Simulation summary

Within r2SCAN+rVV10, the (011) surface of Cs2(NO3)Cl (Pnma) is found to have an ionization potential of 5.73 eV.

Within DFT (r2SCAN), a (0001) slab of aluminum niobium oxide (Al₂Nb₆O₁₁) (#164) is found to have an ionization potential of 4.03 eV.

Within DFT (r2SCAN), a (110) slab of intermetallic La₃Cu₃Bi₄ (#220) is found to have an ionization potential of 4.20 eV.

The (001) surface of NaMn2FeO6 (C2/m) was studied in r2SCAN+U, where its ionization potential equals 4.50 eV.

A (100) slab of Bi₂OF₄ (#11) was studied in r2SCAN+rVV10, where its ionization potential equals 7.15 eV.

Within r2SCAN+rVV10, the (0001) surface of BiGeSe3 (R-3) is found to have an ionization potential of 5.71 eV.

A (100) slab of CaO (calcium oxide) was studied in DFT (r2SCAN), where its ionization potential equals 4.26 eV.

A (100) slab of MnGe₂O₆ (#58) was studied in DFT (r2SCAN), where its ionization potential equals 8.51 eV.

Within DFT (r2SCAN), a (201̄) slab of sodium barium molybdenum oxide (Na₂BaMo₂O₈) (#15) is found to have an ionization potential of 7.52 eV.

A (101̄0) slab of aluminum tungsten nitride (Al₂WN₄) (#148) was studied in DFT (r2SCAN), where its ionization potential equals 5.99 eV.

Within DFT (r2SCAN), the (001) surface of CsGaBr4 (Pnma) is found to have an ionization potential of 7.25 eV.

A (112̄0) slab of potassium gallium tin phosphide (KGa₅SnP₆) (#156) was studied in DFT (r2SCAN), where its ionization potential equals 3.93 eV.

The (110) surface of Bi3SiS6 (Cmc21) was studied in r2SCAN+rVV10, where its ionization potential equals 5.40 eV.

A (110) slab of zinc silicate-II was studied in DFT (r2SCAN), where its ionization potential equals 7.94 eV.

A (101̄4) slab of lead scandium telluride (PbSc₃Te₆) (#148) was studied in DFT (r2SCAN), where its ionization potential equals 5.21 eV.

A (110) slab of trirutile nickel tantalate was studied in r2SCAN+U, where its ionization potential equals 7.43 eV.